| Formula | Space group | Case | Method | Result | observed |
|---|---|---|---|---|---|
| Al3BN2P2 | P-4m2 | - | r²SCAN | lattice constant a 3.322 Å; c lattice constant 9.337 Å; crystallographic density D_x 2.929 g/cm^3; average nearest-neighbor distance ⟨d_NN⟩ 1.958 Å | - |
| NiAs-type IrSb | - | uniaxial [1-100] strain of +2.4% | PBEsol | lattice constant a 4.075 Å; c lattice constant 5.510 Å; crystallographic density D_x 13.43 g/cm^3; average nearest-neighbor distance ⟨d_NN⟩ 2.704 Å; distance from iridium to the closest atom in its first coordination shell 2.704 Å; maximum first-shell bond length around iridium 2.755 Å | unstrained IrSb (NiAs type, P63/mmc): a = 3.978, c = 5.521 Å (298 K) |
| InCuSiS4 | #82 | - | r²SCAN | lattice constant a 5.596 Å; c lattice constant 9.746 Å; crystallographic density D_x 3.642 g/cm^3; average nearest-neighbor distance ⟨d_NN⟩ 2.209 Å; distance from copper to the closest atom in its first coordination shell 2.301 Å; maximum first-shell bond length around copper 2.301 Å | - |
| CrCo2Ga | I4/mmm | - | r²SCAN | lattice constant a 4.014 Å; c lattice constant 5.667 Å; average nearest-neighbor distance ⟨d_NN⟩ 2.457 Å; Ga–neighbour distance averaged over the 8 closest atoms 2.457 Å | - |
| NiCu3Ag2 intermetallic | #164 | uniaxial [0001] strain of -1% | r²SCAN | lattice constant a 2.699 Å; c lattice constant 12.64 Å; crystallographic density D_x 9.679 g/cm^3; average nearest-neighbor distance ⟨d_NN⟩ 2.577 Å; distance from silver to the closest atom in its first coordination shell 2.699 Å; maximum first-shell bond length around silver 2.710 Å | - |
| Ti4N (titanium nitride) | #65 | - | r²SCAN | lattice constant a 6.925 Å; unit-cell edge length b 6.974 Å; c lattice constant 3.018 Å; crystallographic density D_x 4.682 g/cm^3; average nearest-neighbor distance ⟨d_NN⟩ 2.063 Å | - |
| monoclinic BiBa2SbO6 | - | uniaxial [100] strain of +2% | r²SCAN | lattice constant a 10.68 Å; unit-cell edge length b 6.017 Å; c lattice constant 6.120 Å; crystallographic density D_x 7.346 g/cm^3; average nearest-neighbor distance ⟨d_NN⟩ 2.180 Å; distance from oxygen to the closest atom in its first coordination shell 2.002 Å | - |
| TiSi2C3 | #186 | - | r²SCAN | lattice constant a 3.145 Å; c lattice constant 15.75 Å; crystallographic density D_x 3.450 g/cm^3; average nearest-neighbor distance ⟨d_NN⟩ 1.913 Å | - |
| RaSrBr4 (radium strontium bromide) | #166 | (0001)-plane biaxial strain: +2% | r²SCAN | lattice constant a 5.543 Å; c lattice constant 25.77 Å; crystallographic density D_x 4.601 g/cm^3; average nearest-neighbor distance ⟨d_NN⟩ 3.238 Å; distance from bromine to the closest atom in its first coordination shell 3.127 Å; maximum first-shell bond length around bromine 3.900 Å | - |
| Hf2GaO | Cm | - | r²SCAN | lattice constant a 5.355 Å; unit-cell edge length b 3.092 Å; c lattice constant 7.608 Å; crystallographic density D_x 12.01 g/cm^3; average nearest-neighbor distance ⟨d_NN⟩ 2.444 Å; Hf–neighbour distance averaged over the 3 closest atoms 2.312 Å | - |
| Pd3FeCu2 intermetallic | #123 | - | r²SCAN | lattice constant a 3.042 Å; c lattice constant 8.724 Å; crystallographic density D_x 10.33 g/cm^3; average nearest-neighbor distance ⟨d_NN⟩ 2.589 Å | - |
| MnAlSi (manganese aluminum silicide) | #62 | - | r²SCAN | lattice constant a 6.014 Å; unit-cell edge length b 3.022 Å; c lattice constant 7.819 Å; crystallographic density D_x 5.141 g/cm^3; average nearest-neighbor distance ⟨d_NN⟩ 2.435 Å | - |